Compound & System & Method & Remark & Result \\
\hline
clean Cu(111) & C atom (bonded to N and 3 C; one of 2 alike) of intact adsorbed Mo(NtBu)2(NMe2)2, coverage 0.67 per nm² & RPBE ΔSCF on r2SCAN+rVV10 geometries & not checked against measurements & core-level C 1s binding-energy shift (relative to C bonded to N and 3 C in gaseous Mo(NtBu)2(NMe2)2, after adding the adsorbate-free surface's work function) -0.07 eV \\
bare θ-TaN(0001), ending in Ta & C atom (in C5HF6O2; bonded to O and 2 C, and to Ta of the surface; one of 2 alike) of reacted hexafluoroacetylacetone (enol) (split into C5HF6O2 (on Ta) and H (on Ta)), coverage 1.12 per nm² & PBEsol ΔSCF on r2SCAN+rVV10 geometries & not checked against measurements; the surface is metastable, as it has a lower form; other products may be lower & core-level C 1s binding-energy shift (relative to C bonded to O and 2 C in gaseous Hhfac, a mean over 2 such atoms, after adding the adsorbate-free surface's work function) -3.78 eV \\
clean W(110) & C atom (bonded to 2 C and N, and to W of the surface; C-C 1.42 to 1.46 Å, C-N 1.44 Å, C-surface W 2.43 Å) of intact adsorbed benzotriazole, coverage 0.88 per nm² & RPBE ΔSCF on r2SCAN+rVV10 geometries & not checked against measurements & core-level C 1s binding-energy shift (relative to C bonded to N and 2 C in gaseous benzotriazole, 1.36, 1.39 and 1.41 Å from its heavy neighbours, after adding the adsorbate-free surface's work function) -1.19 eV \\
clean Si(111) 2×2, adatom/rest-atom reconstructed & C atom (bonded to 3 H and C) of intact adsorbed EtOH, coverage 0.65 per nm² & r2SCAN ΔSCF on r2SCAN+rVV10 geometries & not checked against measurements; the real surface's full reconstruction is left out & core-level C 1s binding-energy shift relative to C bonded to 3 H and C in gaseous EtOH -0.06 eV; initial-state part of the C 1s shift (relative to C bonded to 3 H and C in gaseous EtOH) 1.59 eV; final-state (screening) part of the C 1s shift (relative to C bonded to 3 H and C in gaseous EtOH) -1.65 eV \\